monoclinic zirconium(IV) oxide (P2₁/c), nitrogen-for-oxygen substitution neighboring a chlorine-for-oxygen substitution, charge -1, spin 1/2, on the O site with 4 Zr at a mean 2.21 Å and the O site with 3 Zr at a mean 2.09 Å, about C1 symmetry, nucleus: Zr with 7 O at 2.06 to 2.28 Å, 3.11 Å from the atom with the most spin; r2SCAN on HSE06 geometries (remark: hardly checked against measurements for such a metal; much of the isotropic part may be the PAW potential's error; the isotropic part is numerically unsure by about 3 MHz; the orbital term is left out, and may be large; the isotropic part lacks core polarization; in a test radical the isotropic part was over 25% off the all-electron value); isotropic ⁹¹Zr hyperfine coupling a 28.3 MHz